First-principles data

crystal, symmetry, method, remark, ΔH_mix relative to SrGeO₂ (Pmmn) and SrPbO₂ (Pmmn) [meV/atom]
Sr2PbGeO4, Pmm2, r²SCAN, doubtful: the cell and its end members may not have kept one structure, 0.182